Calculated properties

Al on a lattice site (Al_Ge) in diamond-cubic germanium (experimental lattice constant, charge state -1, T_d symmetry) was studied in r2SCAN, where its average Al–Ge bond length (4 bonds of the defect Al, 64-site supercell, single k-point) equals 2.439 Å and its net integrated spin magnetization equals 0 Bohr magnetons.